Calculated properties

At the r2SCAN on HSE06 geometries level, N on P's site next to a vacancy of P in zinc-blende GaP [F-43m] (charge 0, spin 1/2, about C1 symmetry) (remark: this charge is never the stable one) shows a total gallium spin population of 0.62 electrons, a total nitrogen spin population of 0.08 electrons and a total phosphorus spin population of 0.30 electrons.